First-principles data

PET-MAD-S 1.6 (machine-learned potential) predicts that V3Ru [Immm] has a cell volume per atom of 13.3 Å³/atom. PBEsol gives InGaAl3N5 [R3m] (remark: doubtful) an ε(0) of 10.0. PET-OMat-S (machine-learned potential) predicts that ordered Cd₀.₁₂₅Zn₀.₈₇₅S₀.₅Se₀.₅ [P3m1] has a bulk modulus K of 59 GPa. r2SCAN gives LaY2NO2 [P-3m1] (remark: doubtful: the average over energy may be far from the value at the Fermi level itself, and can even change the other way) a density of electronic states g(E) within roughly 0.2 eV on either side of the Fermi level of 0.191 states/eV per atom. vdW-DF-C09 gives half-Heusler TiIrAs [F-43m] (at 2 GPa) (remark: without LO-TO splitting) a top zone-centre optical mode of 258 cm^-1. HSE06 gives L12 VPd₃ (+2.25% axial strain in the [111] direction) (remark: not the ground state; doubtful) an energy difference ΔE with respect to the unstrained lattice of 5.364 meV/atom and a uniaxial stress (tension positive) of 4.909 GPa. r2SCAN predicts that TiNb2Ta2N5 [P3m1] has a cell volume per atom of 10.6 Å³/atom. LDA gives AgBTe₂ [Cc] (pressure: 4 GPa) a cell volume per atom of 21.8 Å³/atom. rVV10 predicts that ordered AlSBr₀.₅I₀.₅ [Pmm2] has a ΔE_f of -1.16 eV per atom. DD-r2SCANH+SOC gives ordered AuBr₀.₅I₀.₅ [P4̄2₁m] (+0.5% axial strain in the [110] direction) a calculated energy gap of 2.71 eV. PET-OMat-S+D3(BJ) (machine-learned potential) predicts that ZrTeS₄ [P2/m] has a wavenumber of the lowest-lying optical phonon at the Brillouin zone centre (negative if imaginary) of 49.25 cm^-1. PBEsol predicts that YbNi₂Si₂ [I4/mmm] ((100) biaxial strain, ε = -0.75%) has a wavenumber of the lowest-lying optical phonon at the Brillouin zone centre (negative if imaginary) of 133.8 cm^-1. r2SCAN gives Al₂B₅N₆P [R3m] ((0001) biaxial strain, ε = +1.5%) a wavenumber of the lowest-lying optical phonon at the Brillouin zone centre (negative if imaginary) of 116.6 cm^-1. r2SCAN gives alpha-Ti [P6₃/mmc] ((101̄0) biaxial strain, ε = +1.2%) a wavenumber of the lowest-lying optical phonon at the Brillouin zone centre (negative if imaginary) of 144.0 cm^-1. MACE-MPA-0 (machine-learned potential) predicts that Co₂Al₂Ge [P3̄m1] has a bulk modulus K of 166 GPa. r2SCAN predicts that Fr4Na4Te3Se [I4mm] (+1% uniaxial strain along [110]) has a wavenumber of the lowest-lying optical phonon at the Brillouin zone centre (negative if imaginary) of 28.14 cm^-1.